[PET-OMat-S (machine-learned potential)] TiAuIn₂ intermetallic (space group P4/mmm), [001] axis strained by -3.6%, remaining dimensions unchanged: energy relative to the unstrained structure = 11.39 meV atom⁻¹, uniaxial stress (tension positive) = -5.143 GPa
[SOGGA11] NaNbS3 (space group R-3): single-crystal elastic constant C13 = 17.95 GPa, single-crystal elastic constant C33 = 56.39 GPa, single-crystal elastic constant C44 = 11.01 GPa, Poisson's ratio from the Hill-averaged bulk and shear moduli = 0.313, vL (polycrystal) = 4.523 km s⁻¹, aggregate shear-wave velocity VS = 2.359 km s⁻¹
[hybrid DFT (HSE06)] Pb4CdS3Se2 (space group I4mm), on the lattice of Pb4MgS3Se2: calculated band gap = 0.71 eV
[r2SCAN0] GaAlSe₃ (gallium aluminum selenide) (space group R32): calculated band gap = 1.78 eV
[PET-MAD-S 1.6 (machine-learned potential)] CdHg₃Se₃Te (space group R3m): volume per atom = 31.0 Å^3/atom
[vdW-DF3-opt2] Ga2B2AsBi3 (space group C2): DOS near EF (about ±0.2 eV) = 0.034 states/eV per atom
[SG4] Ba₂WAlO₆ (barium tungsten aluminum oxide) (space group Fm3̄m): volume per atom = 12.3 Å^3/atom
[DFT (r2SCAN)] MgOF (space group C2/m): ΔEf = -2.75 eV/atom
[MACE-MPA-0+D3(BJ) (machine-learned potential)] Rb₄H₄TeS₃ (space group Cm): minimum optical phonon frequency ω_min at the Γ point (imaginary modes negative) = 30.48 cm-1
[PBEsol+D3(BJ)-ATM] CsRbTe (space group P4/nmm), +1.5% biaxial strain in the (001) plane: energy relative to the unstrained structure = 1.436 meV atom⁻¹, mean in-plane stress σ∥ (positive = tensile) = 0.306 GPa
[MS0] Hf₂ZrAl₆ intermetallic (space group P6/mmm): ΔEf = -0.39 eV/atom
[MS-PBEl] LiFeF6 (space group R-3): maximum spin magnetic moment on a single atom = 2.307 μB
[DFT (PBEsol)] LiSiNO (space group Pmmn): volume per atom = 7.5 Å^3/atom
[rev-vdW-DF2] Ti₃MoSi₂ (titanium molybdenum silicide) (space group P3̄m1): DOS near EF (about ±0.2 eV) = 0.731 states/eV per atom
[DFT (r2SCAN)] zinc orthogermanate (space group Imma): theoretical density = 6.028 g/cm^3, mean nearest-neighbour (NN) spacing = 1.873 Å, a = 5.863 Å, lattice parameter b = 11.83 Å, c-axis lattice parameter = 8.496 Å, average distance from the Ge site to its 4 nearest neighbors = 1.775 Å [expt.: Zn2GeO4 (R-3): density 4.823 g/cm³]
[r2SCAN+D3(BJ)] In₃TeS₂ (space group C2/m): average electron effective mass = 0.16 m_e